First-principles data

When intermetallic ScZr3Ru4 in Pmmm, orthorhombic is calculated with r²SCAN, the energy of formation is -0.73 eV per atom.

We ran r2SCAN+U+rVV10 on Rb3MnBr5 (rubidium manganese bromide) in I4/mcm, tetragonal and found that its hole mass (in the ab plane) is 7.0 m_e and its hole mass (along c) is 7.0 m_e.

We ran r²SCAN on intermetallic Mg8Ir2Au in C2/m, monoclinic and found that its electrons per atom (filled shells, Ir 5d) is 8.8, its band centre from the Fermi level (filled shells, Ir 5d) is -2.23 eV, its electrons per atom (filled shells, Au 5d) is 9.8 and its band centre from the Fermi level (filled shells, Au 5d) is -5.14 eV.

We ran r²SCAN on intermetallic Cs2Pb3 in C2/c, monoclinic and found that its energy above hull is 40 meV/atom, its cohesive energy is 2.29 eV/atom, its density is 6.38 g/cm³ and its formation energy with spin-orbit coupling is -0.368 eV/atom.

When NaGdP4O12 in P21/c, monoclinic is calculated with r²SCAN, the net moment is 0.39 μB per atom.

We ran r²SCAN on Ag4OF2 in I4/mmm, tetragonal and found that its states at the Fermi level per eV per atom of its element (Ag 4d) is 0.082, its states at the Fermi level per eV per atom of its element (O 2p) is 0.16 and its states at the Fermi level per eV per atom of its element (F 2p) is 0.029.

When intermetallic Zr2TiBi in P4/mmm, tetragonal is calculated with r²SCAN, the net moment is 0.00 μB per atom.

When LiRaVF6 (lithium radium vanadium fluoride) in C2, monoclinic is calculated with r2SCAN+U, the sizes of spin moments (with spin-orbit coupling, V) is 1.53 μB and the net spin moment (with spin-orbit coupling) is 2.00 μB per formula unit.

When ZrNbP (zirconium niobium phosphide) in Pnma, orthorhombic is calculated with r²SCAN, the shear modulus is 107 GPa, the Young's modulus is 268 GPa, the Poisson ratio is 0.25, the density is 6.97 g/cm³, the hydrostatic bulk modulus is 180 GPa and the universal anisotropy index is 0.25.

We ran r²SCAN on intermetallic MgHfNi2 in P4/mmm, tetragonal and found that its quadrupole coupling size (Hf) is 286 MHz, its highest NQR line (Hf) is 61.3 MHz, its field gradient Vzz (Ni) is -1.60 ×10²¹ V/m², its field gradient's asymmetry (Ni) is 0.00, its quadrupole coupling size (Ni) is 6.25 MHz and its highest NQR line (Ni) is 3.12 MHz.

When intermetallic TiVWAl in F-43m, cubic is calculated with r²SCAN, the unscreened plasma energy of free electrons is 2.24 eV, the lowest plasmon is 17.63 eV, the sunlight absorbed by an opaque piece is 43 %, the daylight through a 10 nm film is 20 % and the mean interband ε2 from 800 to 2500 nm is 43.

When SbTe2 in P-3m1 is calculated with r2SCAN+rVV10, the interband ε2 (3 eV) is 25 and the interband ε2 (5 eV) is 3.2.